{"formula": "methylated amorphous SiO2 (a model of SiOCH), with 2.8 Si-CH3 and 1.4 OH per nm²", "case": "bis(hexafluoroacetylacetonato)copper adsorbed on a full inhibitor layer of (dimethylamino)trimethylsilane (bound by SiMe3(NMe2) + H* → SiC3H9* + C2H7N; 0.7 per nm²), 1.45 nm² cell", "xc": "r2SCAN+rVV10", "remark": "not checked against measurements; crowded by its periodic images; one patch of a glass that a learned potential made; the slab may have a lower form", "ΔE_ads for the molecularly adsorbed state (negative = stable) [eV]": -1.03}
{"formula": "clean (100)-oriented TiN surface", "case": "Mo(CO)6 adsorbed on a full inhibitor layer of 1-octanethiol (bound by OctSH → C8H17S* + ½ H2; 5.6 per nm²), supercell area of 1.78 nm²", "xc": "optB88-vdW//r2SCAN+rVV10", "remark": "not checked against measurements", "ΔE_ads for the molecularly adsorbed state (negative = stable) [eV]": -0.43}
{"formula": "bare W(110) surface", "case": "Mo(C6H6)2 adsorbed on a full inhibitor layer of aniline (bound by aniline → C6H6N* + ½ H2; 2.7 per nm²), supercell area of 1.48 nm²", "xc": "rev-vdW-DF2//r2SCAN+rVV10", "remark": "not checked against measurements; a structure isn't fully relaxed", "ΔE_ads for the molecularly adsorbed state (negative = stable) [eV]": -0.67}
{"formula": "a-HfO₂ (6.7 OH/nm²) after dissociative adsorption of WCl₅ into WCl₄* and Cl*", "case": "H2 adsorbed, supercell area of 1.19 nm²", "xc": "optB88-vdW//r2SCAN+rVV10", "remark": "not checked against measurements; one patch of a glass that a learned potential made", "ΔE_ads for the molecularly adsorbed state (negative = stable) [eV]": -0.04}
{"formula": "bare Ru(0001) surface", "case": "dimethylbis(methylcyclopentadienyl)hafnium adsorbed on a full inhibitor layer of (dimethylamino)trimethylsilane (bound by SiMe3(NMe2) → SiC5H14N* + ½ H2; 1.9 per nm²), supercell area of 1.57 nm²", "xc": "rev-vdW-DF2//r2SCAN+rVV10", "remark": "not checked against measurements", "ΔE_ads for the molecularly adsorbed state (negative = stable) [eV]": -0.66}
{"formula": "amorphous Al2O3 with 7.2 OH per nm²", "case": "MoO2Cl2 adsorbed on a full inhibitor layer of trimethoxy(phenyl)silane (bound by SiPh(OMe)3 + H* → SiC8H11O2* + CH4O; 1.8 per nm²), less one molecule per cell,, 1.11 nm² cell", "xc": "ωB97M-V//r2SCAN+rVV10", "remark": "not checked against measurements; includes a rearrangement of the surface; one patch of a glass that a learned potential made; the slab has a lower form", "ΔE_ads for the molecularly adsorbed state (negative = stable) [eV]": -1.49}
{"formula": "bare Cu(111) surface", "case": "bis(ethylcyclopentadienyl)ruthenium adsorbed on a full inhibitor layer of thiophene (bound by thiophene → C4H3S* + ½ H2; 4.7 per nm²), less one molecule per cell,, supercell area of 1.48 nm²", "xc": "r2SCAN+rVV10", "remark": "not checked against measurements", "ΔE_ads for the molecularly adsorbed state (negative = stable) [eV]": -0.95}
{"formula": "amorphous MoO₃ with 4.1 × 10¹⁴ OH/cm² (model of Mo native oxide)", "case": "bis(ethylcyclopentadienyl)ruthenium adsorbed on a full inhibitor layer of aniline (bound by aniline + OH* → C6H6N* + H2O; 2.7 per nm²), supercell area of 1.46 nm²", "xc": "rev-vdW-DF2//r2SCAN+rVV10", "remark": "not checked against measurements; one patch of a glass that a learned potential made", "ΔE_ads for the molecularly adsorbed state (negative = stable) [eV]": -0.83}
{"formula": "amorphous TiO2 with 4.1 OH per nm², carrying the product of O-H* + RuCpEt(CO)2 → O-Ru(C5H5)(CO)2* + C2H6", "case": "H2 adsorbed, 1.46 nm² cell", "xc": "HSE06-D3(BJ)//r2SCAN+rVV10", "remark": "not checked against measurements; one patch of a glass that a learned potential made", "ΔE_ads for the molecularly adsorbed state (negative = stable) [eV]": -0.12}
{"formula": "bare Mo(110) surface", "case": "MoF6 adsorbed on a full inhibitor layer of pyridine (bound by pyridine → C5H4N* + ½ H2; 4.6 per nm²), supercell area of 1.54 nm²", "xc": "r2SCAN+rVV10", "remark": "not checked against measurements; the adsorbed precursor is ionized, so this holds only at about one per cell", "ΔE_ads for the molecularly adsorbed state (negative = stable) [eV]": -2.41}
{"formula": "(0001) face of beta-Si₃N₄ carrying 6.0 silicon-hydrogen bonds and 6.0 NH groups per square nanometre", "case": "MoCl5 adsorbed, supercell area of 1.50 nm²", "xc": "HSE06-D3(BJ)//r2SCAN+rVV10", "remark": "not checked against measurements; includes a rearrangement of the surface; the adsorbed molecule has a nearly broken bond", "ΔE_ads for the molecularly adsorbed state (negative = stable) [eV]": -1.83}
{"formula": "OH-covered wurtzite CoO(0001) (5.7 bridging OH/nm²) as a model for the native oxide on Co", "case": "tetrakis(dimethylamido)hafnium adsorbed on a full inhibitor layer of (dimethylamino)trimethylsilane (bound by SiMe3(NMe2) + H* → SiC3H9* + C2H7N; 2.8 per nm²), less one molecule per cell,, supercell area of 1.40 nm²", "xc": "optB88-vdW//r2SCAN+rVV10", "remark": "not checked against measurements; this method nearly closes the oxide's gap", "ΔE_ads for the molecularly adsorbed state (negative = stable) [eV]": -0.67}
{"formula": "uncovered cubic TaN(100) in a distorted form", "case": "bis(ethylcyclopentadienyl)ruthenium adsorbed, supercell area of 1.54 nm²", "xc": "RPBE//r2SCAN+rVV10", "remark": "not checked against measurements; a structure isn't fully relaxed; its electronic state is in doubt; the ideal slab's distortion is peculiar to this cell", "ΔE_ads for the molecularly adsorbed state (negative = stable) [eV]": 0.56}
{"formula": "hydroxylated (1̄11) surface of monoclinic ZrO₂, with 4.5 bridging OH groups per nm²", "case": "tricarbonyl(trimethylenemethane)ruthenium adsorbed on a full inhibitor layer of ethanol (bound by EtOH + OH* → C2H5O* + H2O; 4.5 per nm²), less one molecule per cell,, supercell area of 1.33 nm²", "xc": "rev-vdW-DF2//r2SCAN+rVV10", "remark": "not checked against measurements", "ΔE_ads for the molecularly adsorbed state (negative = stable) [eV]": -0.68}
{"formula": "amorphous WO3 with 4.1 OH per nm² (a model of tungsten's native oxide), carrying the product of O-H* + Mo(NMe2)4 → O-Mo(NMe2)3* + HNMe2", "case": "H2 adsorbed, supercell area of 1.46 nm²", "xc": "HSE06-D3(BJ)//r2SCAN+rVV10", "remark": "not checked against measurements; one patch of a glass that a learned potential made; the precursor's own reaction is doubtful", "ΔE_ads for the molecularly adsorbed state (negative = stable) [eV]": -0.10}
{"formula": "bare Rh(111) surface", "case": "bis(ethylcyclopentadienyl)ruthenium adsorbed on a full inhibitor layer of aniline (bound by aniline → C6H6N* + ½ H2; 3.0 per nm²), less one molecule per cell,, supercell area of 0.99 nm²", "xc": "rev-vdW-DF2//r2SCAN+rVV10", "remark": "not checked against measurements; its electronic state is in doubt; r2SCAN+rVV10's magnetism here may be an artefact", "ΔE_ads for the molecularly adsorbed state (negative = stable) [eV]": -0.94}